Compound	Theory	Remark	Migration barrier of the pair of substitutional Mg and a vacancy on Mo sites (along [001]) [eV]	Migration barrier of the pair of substitutional Mg and a vacancy on Mo sites (along [1-20]) [eV]	Migration barrier of the Mg interstitial or interstitialcy (along [1-20]) [eV]
Mg diffusion along the Σ5 (210)[001] symmetric tilt grain boundary in bcc Mo	RPBE	the same calculation in r2SCAN missed its lab check; may depend on the cell's width	2.24	2.65	1.84